Simulation summary

C14H10N2Se (C2/c); r2SCAN+rVV10 shifted to the HSE06 gap; refractive index at 589 nm (at 15° from c): 1.65; refractive index at 589 nm (along b): 2.11; refractive index at 589 nm (at 28° from a): 2.43
Ta4WMn (P4/mmm); r2SCAN; states at Fermi level with spin-orbit coupling: 0.62 per eV per atom; cohesive energy with spin-orbit coupling: 6.88 eV/atom
HfTa4Nb3 (P4/mmm); r2SCAN; states at the Fermi level per eV per atom of its element (Hf 5d): 1.21; states at the Fermi level per eV per atom of its element (Ta 5d): 1.19; states at the Fermi level per eV per atom of its element (Nb 4d): 1.12
Sc2NiPt (Amm2); r2SCAN; mean Bader charge (Sc): 1.57 e; mean Bader charge (Ni): -1.21 e; mean Bader charge (Pt): -1.94 e
CaMg14TiO16 (Pmmm); r2SCAN; mean spins with what they induce (Ti): 1.95 μB
CmRhIr (Imma); r2SCAN; states at the Fermi level: 0.49 per eV per atom
Ca2CrO4Cl (Pbcm); r2SCAN+U shifted to the HSE06 gap; refractive index at long wavelengths: 1.89; electronic permittivity: 3.57; refractive index at 589 nm: 1.94; birefringence at long wavelengths: 0.040; birefringence at 589 nm: 0.035; onset of direct absorption at 1 per μm: 2.56 eV
Y5TeSe4 (C2/m); r2SCAN+rVV10; unscreened plasma energy of free electrons: 4.46 eV; least unscreened plasma energy over polarisations: 3.80 eV; lowest plasmon: 16.76 eV; plasmonic quality −ε1/ε2 at 633 nm: 1.5; sunlight absorbed by an opaque piece: 36 %; daylight through a 10 nm film: 72 %
BaMnS2 (Pnma); r2SCAN+rVV10; electron mass (along b): 0.45 m_e; electron mass (along c): 0.86 m_e; electron mass (along a): 1.2 m_e
C8H18Cu3N12O6S2 (P-1); HSE06; calculated least direct gap: 3.21 eV
La5CO4 (I4/m); r2SCAN; nearest neighbours (La–O): 2.56 Å; nearest neighbours (La–C): 2.61 Å
Hf2Ti4N3S3 (C2/c); r2SCAN; nearest neighbours (Ti–N): 2.13 Å; nearest neighbours (Hf–N): 2.17 Å; nearest neighbours (Ti–S): 2.54 Å